r²SCAN gives Hf2Ag2N (P-3m1) a bulk modulus B_0 of 129 GPa.

r2SCAN+rVV10 gives GdAgHg2Cd12S16 (I-42m) an atomic volume of 25.3 A^3/atom.

RPBE predicts that the HfTi3C3N(01-18) surface (R3m) has a ΔE_N (RPBE) of -0.07 eV.

HSE06 predicts that Ba5CuO(PO4)3 (P63/m) has a ΔE_f of -2.83 eV/atom.

r²SCAN predicts that lutetium oxycarbonate (Lu2O2(CO3)) (Cmcm) has a mass density of 7.98 g/cm3, a decomposition energy ΔE_d (compound minus competing phases) of -6 meV/atom and a cohesion energy of 6.81 eV/atom.

PBEsol predicts that Sr5Sc2Nb3Te5 (I4/mmm) has a magnetic moment of 0.00 μ_B/atom.

r²SCAN predicts that W2Pt2C (P63/mmc) has a computed bandgap of 0.00 eV.

r²SCAN predicts that the (10-14) surface of Ac2PS (R-3m) has a workfunction of 2.11 eV.

r2SCAN+rVV10 gives NbNi2Te3 (P21/m) a G-modulus of 20 GPa and a Young modulus of 51 GPa.

r2SCAN+U predicts that Mn15Si17O48 (P1) (remark: the magnetic order is undecided) has a largest atomic magnetic moment of 4.23 μ_B, a volume magnetization μ_0M of 0.06 T and an energy advantage of parallel spin alignment over the best alternative arrangement of -12 meV per magnetic atom.

r²SCAN predicts that V3Ni9Cu4 (P21/m) has a mass density of 8.82 g/cm3, a decomposition energy ΔE_d (compound minus competing phases) of 30 meV/atom, a cohesion energy of 4.60 eV/atom and a density of states at the Fermi level of 0.58 per eV per atom.

r2SCAN+rVV10 gives PbLu6Bi9Te24 (R3m) a magnetic moment of 0.00 μ_B/atom.

r2SCAN+rVV10 gives Cs2MgSnS4 (C2) a mass density of 3.41 g/cm3, a decomposition energy ΔE_d (compound minus competing phases) of 31 meV/atom and a cohesion energy of 3.66 eV/atom.

the study of a defect (r2SCAN+rVV10, against HSE06's band edges) gives the H_i defect in AlSiCN (P3m1) a defect formation energy E_f (E_F at midgap, most favorable chemical potentials) of 2.25 eV.

r²SCAN gives Mg2Pd5Te (Pbam) an atomic volume of 16.2 A^3/atom.

r²SCAN gives the (001) surface of LuHf2Pt3Sn2Bi (P-4m2) (remark: may be polar) a surface energy γ of 1.30 J/m^2.

r²SCAN gives Zn32S31 (P-43m) a ΔE_f of -0.93 eV/atom.

r2SCAN+rVV10 gives In4Al4SbAs7 (P2221) a magnetic moment of 0.00 μ_B/atom.

HSE06 predicts that La7YO12 (P3m1) has a mass density of 6.51 g/cm3 and a decomposition energy ΔE_d (compound minus competing phases) of 36 meV/atom.

rev-vdW-DF2 predicts that AuSb3I12Br8Cl24 (P-1) has a magnetic moment of 0.00 μ_B/atom.

r2SCAN+rVV10 gives the (11-1) surface of Cd30SnSe22S10 (Cm) a surface energy γ of 0.51 J/m^2.

r²SCAN predicts that Fe9Ni16Ag2Hg (P4/mmm) has a mass density of 8.24 g/cm3, a decomposition energy ΔE_d (compound minus competing phases) of 433 meV/atom, a cohesion energy of 4.05 eV/atom and a density of states at the Fermi level of 0.75 per eV per atom.

r2SCAN+U gives HgMnO3 (P-1) a G-modulus of 36 GPa and a Young modulus of 98 GPa.

r²SCAN predicts that NaMgAlP2 (P21/c) has a bulk modulus B_0 of 47 GPa.